PET-OMAD-S (machine-learned potential) predicts that PtCoO$_2$ [R$\bar{3}$m, #166] (remark: without LO-TO splitting) has a highest-frequency Γ mode without LO–TO splitting of 709 1/cm. Measurements on it find a highest zone-centre phonon of 728 cm⁻¹ (delafossite, A1g, highest of Raman-active modes only, Raman scattering).
PET-OMat-S (machine-learned potential) predicts that In$_4$BSb$_5$ [R3m, #160] (remark: without LO-TO splitting) has a highest-frequency Γ mode without LO–TO splitting of 502 1/cm.